Task: estimate the vdW-DF-C09 result for rhombohedral Pt₃AuSb₈ (No. 148).
Answer: density of states within about 0.4 eV of the Fermi level 0.312 states/eV per atom

Q: What does MACE-MPA-0 (machine-learned potential) give for hexagonal RuAl₃ (No. 194)?
A: The volume is 15.3 Å³ per atom.